Computed values

DFT-r2SCAN run on tetragonal Hg3BeTe4 [I-42m] finished: V/N = 31.7 Å³ per atom
DFT-PBEsol run on tetragonal GaFe5V4 [P4/mmm] finished: electronic density of states near the Fermi level (within about 0.2 eV) = 1.082 states/eV per atom, spin polarization around the Fermi energy = 59.12 %, largest atomic spin magnetic moment = 0.934 μB, magnetocrystalline anisotropy energy (positive for an easy axis) = 0.000 meV per atom, E_MCA/V (easy axis positive) = -0.006 MJ/m³, orbital magnetic moment μ_L of the most magnetic species = 0.008 μB
DFT-PBEsol run on tetragonal Al4AuSc2Ge2 [I4/mmm] finished: calculated E_g = 0.00 eV
DD-PBE0 run on orthorhombic SeO3 [Cmcm], at 1 gigapascals finished: calculated E_g = 6.35 eV
SevenNet-l3i5 (machine-learned potential) run on MgGeZn4O6 [P3] finished: G_Hill = 29.36 GPa, Young's modulus E in the Hill approximation = 79.70 GPa, elastic stiffness coefficient c11 = 140.1 GPa, elastic stiffness coefficient c12 = 87.01 GPa, elastic stiffness coefficient c13 = 64.37 GPa, elastic stiffness coefficient c33 = 130.9 GPa
DFT (LDA) run on Ga4BAs4Sb [R3m] finished: calculated E_g = 0.00 eV
DFT-r2SCAN run on tetragonal AgNi4Ca2Sb3 [P-4m2] finished: ΔE_f = -0.47 eV/atom
PET-OMat-S (machine-learned potential) run on Fe13Ge3 [Pm-3m], -3% uniaxial strain along [111] finished: V/N = 11.4 Å³ per atom
RS-DDH run on rhombohedral KCN [R3m], at 5 gigapascals finished: calculated E_g = 8.34 eV
DFT-HSE06 run on BaSrAgP [F-43m] finished: threshold energy for strong absorption (10 per micrometer) = 0.920 eV, power reflection coefficient at 589 nm = 36.91 %, index of refraction n for 589 nm light = 2.018, imaginary refractive index (589 nm) = 1.920, index of refraction n for 193 nm light = 1.644, imaginary refractive index (193 nm) = 1.613
r2SCAN+D3(BJ) run on perovskite MgGeO3 [Pnma] finished: ΔE_f = -2.36 eV/atom [lab value: MgGeO3 (phase not stated): formation enthalpy = -1208.3 kJ/mol (298 K)]
DFT-PBEsol run on tetragonal ZrOS finished: G_Hill = 96.55 GPa, Young's modulus E in the Hill approximation = 246.3 GPa, elastic stiffness coefficient c11 = 293.7 GPa, elastic stiffness coefficient c12 = 137.7 GPa, elastic stiffness coefficient c13 = 117.5 GPa
DFT-r2SCAN run on VInF3 [Pm-3m] finished: V/N = 14.6 Å³ per atom
PET-OMat-S (machine-learned potential) run on tetragonal Bi2SnGa9 [P4/mmm] (remark: doubtful: it relaxed to a cell whose proportions differ from the given one's by over 8%) finished: V/N = 23.0 Å³ per atom
MACE-MPA-0 (machine-learned potential) run on hexagonal Co5Ir [P-62m] finished: V/N = 11.6 Å³ per atom
SevenNet-l3i5 (machine-learned potential) run on monoclinic Mo2MnMgO8 [P2], (010) biaxial strain, ε = -0.5% finished: energy difference ΔE with respect to the unstrained lattice = 0.381 meV per atom, half-trace of the in-plane stress tensor (compression negative) = -1.047 GPa
DFT-r2SCAN run on tetragonal MoSc2O6 [I-42m], using the Lu2MoO6 cell parameters finished: elastic stiffness coefficient c33 = 186.2 GPa, elastic stiffness coefficient c44 = 28.48 GPa, Poisson's ratio from the Hill-averaged bulk and shear moduli = 0.308, longitudinal acoustic velocity (polycrystalline average) = 6.175 km s⁻¹, v_t (polycrystal) = 3.251 km s⁻¹, Θ_D (elastic) = 453.7 K
r2SCAN+rVV10 run on GeI2 [P63mc] finished: m_h* (harmonic average over directions) = 1.340 m0
r2SCAN+SOC run on orthorhombic SnAu3 [Pmmn] finished: electronic density of states near the Fermi level (within about 0.2 eV) = 0.244 states/eV per atom
DFT-r2SCAN run on orthorhombic Co2Cr2VNb3 [Cmcm] finished: ρ = 8.351 g cm⁻³, average nearest-neighbor distance = 2.564 Å, unit-cell parameter a = 6.203 Å, length of lattice vector b = 11.82 Å, c lattice constant = 5.981 Å
HISS run on orthorhombic SnMn3Sc8N2 [Amm2], using the Sc8SnGe3N2 cell parameters finished: net spin moment = 0.61 Bohr magnetons per atom
DFT-r2SCAN run on Si5S6 [C2/m], +1.6% uniaxial strain along [100] (remark: doubtful) finished: uniaxial normal stress (compression negative) = 0.488 GPa
DFT-r2SCAN run on tetragonal Cs2Cd2PBi [P4mm] finished: V/N = 34.3 Å³ per atom
DFT-PBEsol run on ZnCuMo2O8 [P-1], at 16 GPa finished: net spin moment = 0.05 Bohr magnetons per atom